Computed values

Compound, Space group, Case, Method, Result
monoclinic Co₂O₇V₂, P2₁/c, face: (0 1 0), r²SCAN+U, overpotential of oxygen evolution 0.75 V; free energy of the step from OH to O 1.98 eV; free energy of adsorbed OH 1.86 eV
rhombohedral CoNiO₆Sn₂, R3̄, -, r²SCAN+U, overpotential of oxygen evolution 1.09 V; free energy of the step from OH to O 2.32 eV; free energy of adsorbed OH 1.11 eV
pyrochlore O₃W, -, -, DFT-r2SCAN, overpotential of oxygen evolution 1.08 V; free energy of the step from OH to O 2.31 eV; free energy of adsorbed OH 1.90 eV; distance from 1.6 eV of the free energy of the step from OH to O 0.71 eV
orthorhombic CrGaMo₂O₈, Immm, -, r²SCAN+U, overpotential of oxygen evolution 0.43 V; free energy of the step from OH to O 1.61 eV; free energy of adsorbed OH 0.82 eV; distance from 1.6 eV of the free energy of the step from OH to O 0.01 eV
KMnW2O8, P-1, -, r²SCAN+U, overpotential of oxygen evolution 0.96 V; free energy of the step from OH to O 2.19 eV; free energy of adsorbed OH 1.55 eV
triclinic O₅₅W₁₈, P1̄, -, DFT-r2SCAN, overpotential of oxygen evolution 1.06 V; free energy of the step from OH to O 2.23 eV; free energy of adsorbed OH 2.29 eV; distance from 1.6 eV of the free energy of the step from OH to O 0.63 eV
double perovskite O₆RuSr₂Y, -, -, DFT-r2SCAN, overpotential of oxygen evolution 0.62 V; free energy of the step from OH to O 1.52 eV; free energy of adsorbed OH 0.38 eV; distance from 1.6 eV of the free energy of the step from OH to O 0.08 eV
orthorhombic O₉V₄, Pbcn, -, r²SCAN+U, overpotential of oxygen evolution 1.42 V; free energy of the step from OH to O 0.54 eV; free energy of adsorbed OH 0.69 eV
triclinic Fe₂GaMnO₆, P1̄, -, r²SCAN+U, overpotential of oxygen evolution 0.88 V; free energy of the step from OH to O 2.11 eV; free energy of adsorbed OH 1.09 eV
Fe2RhBO6, P212121, face: (1 0 1), r²SCAN+U, overpotential of oxygen evolution 0.78 V; free energy of adsorbed OH 0.35 eV
inverse trirutile Cr2WO6, P42/mnm, -, r²SCAN+U, overpotential of oxygen evolution 0.50 V; free energy of the step from OH to O 1.28 eV; free energy of adsorbed OH 1.02 eV
trigonal Ba₆Co₂O₁₈PbW₃, P3̄m1, -, DFT-r2SCAN, overpotential of oxygen evolution 0.83 V; free energy of the step from OH to O 1.11 eV; free energy of adsorbed OH 0.08 eV; distance from 1.6 eV of the free energy of the step from OH to O 0.49 eV
monoclinic O₆RuScSr₂, P2₁/c, -, DFT-r2SCAN, overpotential of oxygen evolution 0.86 V; free energy of the step from OH to O 1.56 eV; free energy of adsorbed OH 0.17 eV; distance from 1.6 eV of the free energy of the step from OH to O 0.04 eV
Mn5O8, C2/m, -, r²SCAN+U, overpotential of oxygen evolution 0.59 V; free energy of the step from OH to O 1.82 eV; free energy of adsorbed OH 0.73 eV; distance from 1.6 eV of the free energy of the step from OH to O 0.22 eV
monoclinic CoNa₂O₄Si, -, "face: (0 1 0), u: Co 4", r²SCAN+U with 4 eV on Co, overpotential of oxygen evolution 1.10 V; free energy of the step from OH to O 2.33 eV; free energy of adsorbed OH 0.77 eV
tetragonal CrFe₂O₄, P4₁22, face: (1 1 0), r²SCAN+U, overpotential of oxygen evolution 0.61 V; free energy of the step from OH to O 1.19 eV; free energy of adsorbed OH 0.49 eV
double perovskite Ba₂CoO₆W, -, -, r²SCAN+U, overpotential of oxygen evolution 0.52 V; free energy of the step from OH to O 1.66 eV; free energy of adsorbed OH 0.13 eV; distance from 1.6 eV of the free energy of the step from OH to O 0.06 eV